Simulation summary

* SiO$_{2}$ (amorphous, surface OH: 4.1 nm⁻²), band of the rock of CH3 bonded to N (mixed with the antisymmetric N-C stretch of CH3 bonded to N; the 4th highest in wavenumber of 6 such; one mode per cell) at the reacting site after the step O-H* + SiMe2(NMe2)2 → O-SiMe(NMe2)2* + CH4, cell covering 1.5 square nanometres: r2SCAN+rVV10 (remark: such values missed their lab check in r2SCAN+rVV10; one small patch, and a learned potential made the glass; the product may have lower forms) harmonic wavenumber 1062 cm-1, harmonic wavenumber with D in place of H 828 cm-1
* β-Si3N4(0001) with 6.0 NH2 and 6.0 NH per nm², gain peak (mostly the antisymmetric C-H stretch of CH3 bonded to Si) in the infrared difference spectrum (after less before, reacting groups only, field normal to the surface, 20 cm-1 line width) of the step N-H* + SiMe3(NMe2) → N-SiMe2(NMe2)* + CH4, 1.5 nm² cell: r2SCAN+rVV10 (remark: such values missed their lab check in r2SCAN+rVV10; the product may have lower forms) harmonic wavenumber 3092 cm-1
* diamond cubic Si (space group Fd$\bar{3}$m), boron–vacancy pair (B$_\text{Si}$–V$_\text{Si}$), charge -1, C3v symmetry, local vibrational mode: the only one, 2-fold degenerate: HSE06 at r2SCAN's lattice (remark: the ground state's spin is unsure) harmonic wavenumber (64-site cell) 699 cm-1
* C (space group Fd-3m), interstitial H, charge 0, D3d symmetry, local vibrational mode: the only one: RPBE at r2SCAN's lattice (remark: rough, as the stretch pulls hard on its neighbours) harmonic wavenumber 2765 cm-1
* monoclinic HfO2 (space group P21/c), In on Hf's site next to N on O's site, charge +3, at a 3-fold site of O, C1 symmetry, local vibrational mode: the highest of 2: PBEsol at r2SCAN's lattice (remark: its lab check passed, but had no case like this) harmonic wavenumber 1100 cm-1
* α-Al$_{2}$O$_{3}$, calcium-for-aluminum substitution neighboring a hydrogen interstitial defect (Ca$_\text{Al}$–H$_\text{i}$), charge +1, C1 symmetry, local vibrational mode: the 2nd highest of 3, a bend or wag of H across its bond to O: HSE06 at r2SCAN's lattice harmonic wavenumber 1383 cm-1